Calculated properties

Q: What does ωB97M-V//r2SCAN+rVV10 give for the reaction Ru(tmm)(CO)3 → Ru(tmm)(CO)2* + CO (Ru(tmm)(CO)3 = tricarbonyl(trimethylenemethane)ruthenium) at a full inhibitor layer of ethanol (bound by EtOH + OH* → C2H5O* + H2O; 5.4 per nm²) on a-Al2O3 (7.2 OH/nm²) (surface cell area 1.11 nm²) (remark: not checked against measurements; from a constrained structure, not a true saddle; one patch of a glass that a learned potential made; the slab has a lower form)?
A: The apparent activation energy relative to the separated reactants is 3.90 eV, the activation energy from the adsorbed state is 4.55 eV and the change in transition-state energy on inhibition, inhibited minus uninhibited, most favourable site on each surface is 3.19 eV.

Task: estimate the r2SCAN+rVV10 result for the reaction GaCH3(g) + H* → GaH(CH3)* (insertion in a surface bond) at a surface Al atom on H-terminated AlN(0001) (3/4 ML H, 1.00 nm² supercell) (remark: the saddle may be that of another motion).
Answer: TS distance between the Ga and Al atoms that become bonded 2.66 Å, TS distance between the Ga and H atoms that become bonded 1.56 Å, TS bond length of the Al–H bond that is cleaved 3.12 Å and lower bound on the magnitude of the imaginary frequency at the transition state 124 cm⁻¹

Task: estimate the r2SCAN+rVV10//rev-vdW-DF2 result for Al(C2H5)F* → AlF* + C2H5* on Al/Co-terminated CoAl(110) (remark: the same calculation in rev-vdW-DF2 missed its lab check; the slab's lower magnetic state isn't used).
Answer: intrinsic activation energy of the surface step, from the adsorbed reactant 0.10 eV

Q: What does r2SCAN + Boltzmann transport with electron-phonon scattering give for Pd3Pb in Pm-3m (remark: this method missed its lab check)?
A: The phonon contribution to the electrical resistivity at 295 K is 28.1 micro-ohm cm and the electron mean free path at 295 K, ρλ/ρph is 21.9 nm.

Q: What does r2SCAN+rVV10 give for an antipolar Pbca HfO2 (100) slab in vacuum (6 cation layers) (hkl in the 10.0 × 5.2 × 5.0 Å cell setting, 2 HF/26 Å² adsorbed on each face) (remark: not checked against measurements; sensitive to the arrangement of H)?
A: The magnitude of the vacuum-level step across the film is 0.00 eV and the ionisation energy change ΔIE from the bare film (bulk band-edge reference, two-face average) is 0.13 eV.

Q: What does r2SCAN+rVV10//rev-vdW-DF2 give for AlH3(N(CH3)3)* → AlH3* + N(CH3)3* on the Ru(0001) surface (remark: this method puts whole depositions too far uphill)?
A: The ΔE of reaction with adsorbates at infinite separation is 0.62 eV.

Task: estimate the DFT (LDA) result for oxygen-deficient Al-doped rutile TiO2 (2 Ti-site Al and 1 O vacancy in 8 f.u.) (film orientation: (110), biaxial strain: 0%, space group: Cm, configuration: lowest in energy found, axes: ideal rutile cell with a ≤ b) (remark: the same calculation in PBEsol on the r2SCAN+rVV10 structure missed its lab check).
Answer: ε∞ along a 5.63, ε^∞_bb 5.63 and optical dielectric constant along the c axis 6.55

Q: What does r2SCAN+rVV10 give for wurtzite-phase ZnO(0001), hydroxylated at 5.6 bridging OH per nm², with a subsequently adsorbed load of 7.4 HF per nm² (1.08 nm² supercell) (remark: a rebuilt layer, which a real surface needn't reach; the polar slab has an unscreened field)?
A: The vacuum level offset between the modified and unmodified surfaces (modified minus unmodified), referenced to the bulk-like region of the slab is 1.84 eV.